[HSEsol] trigonal Sc₂InAlN₄ in P3m1, (112̄0) surface, 3.5 Å slab: ionization potential = 5.2 eV
[DFT (PBE)] Si3Ge2Sn in Imm2, (100) surface, 8.1 Å film, hydrogen-capped: ionization potential = 4.5 eV
[DFT (PBEsol)] BeZn2S2Te in Imm2, (010) surface, 3.9 Å film: ionization potential = 4.7 eV
[DFT-LDA] Bi2Te3 in R-3m, sheet, 1 layer: ionization potential = 5.5 eV; vs observed: Bi2Te3 (R-3m): ionisation energy 5.3 eV (photoemission threshold)